Calculated properties

tetragonal Ru2EuSi2 in I4/mmm by r²SCAN+U => Curie temperature 91 K, mean field temperature 97 K, Curie Weiss temperature 97 K, magnon bandwidth 9.7 meV; vs lab value: Curie-Weiss temperature = -63 K
Sr3NiRh2O9 in P-3m1 by r²SCAN => Curie temperature 451 K
orthorhombic Cr3Mo5 in Cmmm by r²SCAN => Curie temperature 557 K, mean field temperature 605 K, Curie Weiss temperature 605 K, magnon bandwidth 432 meV
orthorhombic Al2MnTi3 in Cmmm by r²SCAN => Curie temperature 243 K, mean field temperature 282 K, Curie Weiss temperature 282 K, magnon bandwidth 291 meV, spin wave stiffness 980 meV Å², exchange stiffness 4.4 pJ/m
cubic MnAc2LiO6 in Fm-3m by r²SCAN => Curie temperature 167 K, mean field temperature 188 K, Curie Weiss temperature 188 K, magnon bandwidth 62 meV
trigonal Zn2AgRb3F9 in P-3m1 by r²SCAN => Curie temperature 108 K
cubic EuFrF3 in Pm-3m by r²SCAN+U => Curie temperature 2.2 K, mean field temperature 3.0 K, Curie Weiss temperature 3.0 K, magnon bandwidth 0.43 meV, spin wave stiffness 0.88 meV Å², exchange stiffness 0.02 pJ/m
MgZrCu in P-62m by r²SCAN => Curie temperature 73 K, mean field temperature 89 K, Curie Weiss temperature 89 K
orthorhombic Y2EuS4 in Pnma by r²SCAN+U => Curie temperature 2.8 K, mean field temperature 10 K, Curie Weiss temperature 10 K, magnon bandwidth 1.5 meV, spin wave stiffness 0.84 meV Å², exchange stiffness 0.01 pJ/m; vs lab value: Curie-Weiss temperature = -1 K (CaFe2O4 type)
Hf4Mn3Cu in Pmmm by r²SCAN => Curie temperature 786 K, mean field temperature 1100 K, Curie Weiss temperature 1100 K, magnon bandwidth 550 meV
monoclinic WAg3Br2Cl6 in C2/m by r²SCAN => Curie temperature 169 K, spin wave stiffness 1080 meV Å², exchange stiffness 1.5 pJ/m
rhombohedral FeNiO3 in R3 by r²SCAN => Curie temperature 438 K, spin wave stiffness 555 meV Å²
cubic Ti4CuSe8 in F-43m by r²SCAN => Curie temperature 28 K, spin wave stiffness 460 meV Å², exchange stiffness 0.41 pJ/m
orthorhombic Mo2NbFeSe8 in Pmm2 by r²SCAN => Curie temperature 204 K, magnon bandwidth 571 meV
trigonal Ga2Cr3NbC2 in P3m1 by r²SCAN => Curie temperature 410 K
hexagonal Sn2FeSc6 in P-62m by r²SCAN => Curie temperature 447 K, mean field temperature 577 K, Curie Weiss temperature 577 K, magnon bandwidth 183 meV
rhombohedral Ir4Ni in R-3m by r²SCAN => Curie temperature 180 K
V3Cr3As2 in R32 by r²SCAN => Curie temperature 110 K, spin wave stiffness 1250 meV Å², exchange stiffness 5.0 pJ/m
tetragonal BiIr4La2Sb3 in P-4m2 by r²SCAN => Curie temperature 183 K
monoclinic Eu2KI5 in P21/c by r²SCAN+U => Curie temperature 1.5 K, mean field temperature 2.9 K, Curie Weiss temperature 2.9 K, magnon bandwidth 0.38 meV, spin wave stiffness 0.39 meV Å², exchange stiffness 0.01 pJ/m
Ta6CrRu5 in Cmmm by r²SCAN => Curie temperature 51 K, mean field temperature 68 K, Curie Weiss temperature 67 K, spin wave stiffness 544 meV Å², exchange stiffness 1.3 pJ/m
tetragonal AuAgHf in I4mm by r²SCAN => Curie temperature 70 K, mean field temperature 98 K, magnon bandwidth 274 meV
Y12Ni6Bi in Im-3 by r²SCAN => Curie temperature 5.8 K, mean field temperature 7.3 K, Curie Weiss temperature 7.3 K, magnon bandwidth 23 meV
VGe2 in P6222 by r²SCAN => Curie temperature 32 K, mean field temperature 44 K, Curie Weiss temperature 44 K, spin wave stiffness 683 meV Å², exchange stiffness 2.6 pJ/m
rhombohedral PtNaF6 in R-3 by r²SCAN => Curie temperature 28 K, mean field temperature 36 K, Curie Weiss temperature 36 K, magnon bandwidth 25 meV, spin wave stiffness 88 meV Å², exchange stiffness 0.31 pJ/m
CaLaMnRuO6 in Pc by r²SCAN => Curie temperature 295 K, mean field temperature 437 K, magnon bandwidth 105 meV, spin wave stiffness 481 meV Å²
cubic Rh5CoS8 in F-43m by r²SCAN => Curie temperature 373 K, mean field temperature 465 K, Curie Weiss temperature -306 K, magnon bandwidth 132 meV
orthorhombic FeCoSr2O6 in Cmmm by r²SCAN => Curie temperature 591 K, mean field temperature 1020 K, Curie Weiss temperature 1010 K
monoclinic CrIn4Cl7 in C2/m by r²SCAN => Curie temperature 79 K, mean field temperature 352 K, Curie Weiss temperature 352 K, magnon bandwidth 112 meV
tetragonal Cu4FeSc5 in P4/mmm by r²SCAN => Curie temperature 573 K, magnon bandwidth 614 meV
Mg3Cr2Al18 in Fd-3m by r²SCAN => Curie temperature 252 K, mean field temperature 320 K, Curie Weiss temperature 320 K, magnon bandwidth 183 meV
cubic FeCaBa2O6 in Fm-3m by r²SCAN => Curie temperature 151 K, mean field temperature 173 K, Curie Weiss temperature 173 K, magnon bandwidth 27 meV, spin wave stiffness 200 meV Å², exchange stiffness 2.3 pJ/m